As3Pd5 [Pm, No. 6] was studied in r2SCAN+rVV10, where its net spin moment equals 0.0 μ_B/atom.

Within r²SCAN, O4PtSi [P-1, No. 2] is found to have a net spin moment of 0.0 μ_B/atom.

Ca2ZrO3 [P21/m] was studied in r²SCAN, where its net spin moment equals 0.0 μ_B/atom.

Within r2SCAN+rVV10, Sn2SiO6 [P21212] is found to have a net spin moment of 0.0 μ_B/atom.

Within r2SCAN+rVV10, BiLaO5Ru [C2/m, No. 12] is found to have a net spin moment of 0.0 μ_B/atom.

Within r²SCAN, AgAuGeSr [Pmmn, No. 59] is found to have a net spin moment of 0.0 μ_B/atom.

HfO6Pd2 [P-3m1, No. 164] was studied in r²SCAN, where its net spin moment equals 0.0 μ_B/atom.

BaNS4V3 [P21/c, No. 14] was studied in r²SCAN, where its net spin moment equals 0.0 μ_B/atom.

Ge5C2F2 [P-1] was studied in r2SCAN+rVV10, where its net spin moment equals 0.0 μ_B/atom.

Within r²SCAN, CuIr6Ta7 [P4/mmm, No. 123] is found to have a net spin moment of 0.0 μ_B/atom.

Fe2LiRh4Sn3Ti2 [I4/mmm, No. 139] was studied in r²SCAN (remark: the magnetic order is undecided), where its net spin moment equals 0.0 μ_B/atom.

Within r2SCAN+U, CoIr2NiO6 [P1, No. 1] is found to have a net spin moment of 0.0 μ_B/atom.

TiIrF5 [Cmmm] was studied in r2SCAN+U, where its net spin moment equals 0.0 μ_B/atom.

AsIr2O5 [Pnma, No. 62] was studied in r²SCAN, where its net spin moment equals 0.0 μ_B/atom.

Within r2SCAN+rVV10, Ag3Ga2P3 [P2] is found to have a net spin moment of 0.0 μ_B/atom.

Ba2Al2Te5 [Pbca] was studied in r²SCAN, where its net spin moment equals 0.0 μ_B/atom.

Ga2H6LiMnO10 [P31m, No. 157] was studied in r²SCAN, where its net spin moment equals 0.0 μ_B/atom.

Within r²SCAN, HfMnZn2 [P21, No. 4] is found to have a net spin moment of 0.7 μ_B/atom.

ScTiOsO6 [P321] was studied in r2SCAN+U, where its net spin moment equals 0.0 μ_B/atom.

Within r²SCAN, Mn3Ru [P4/mmm, No. 123] is found to have a net spin moment of 1.0 μ_B/atom.

Within r²SCAN, B3K2Na3 [P-3m1, No. 164] is found to have a net spin moment of 0.0 μ_B/atom.

Br7CsMo2 [I41/amd, No. 141] was studied in r2SCAN+U+rVV10, where its net spin moment equals 0.0 μ_B/atom.

B4CN3Rb [P-6m2, No. 187] was studied in r2SCAN+rVV10, where its net spin moment equals 0.0 μ_B/atom.

Within r2SCAN+rVV10, F2Te3Zr2 [P-1, No. 2] is found to have a net spin moment of 0.0 μ_B/atom.